MoO(PO4) (space group Cc), (010) facet, terminated by 2 O (out of MoO2), with Mo (out of MoO2) and O beneath, from the bulk band edges by HSE06 -> ionization potential (IP) 7.60 eV
ErMnNi4 (space group F-43m), dilute Sn solute by r2SCAN (remark: it replaces Mn; with a chemical potential of -0.41 eV for the replaced atom) -> solution energy referenced to the solute's elemental chemical potential -0.46 eV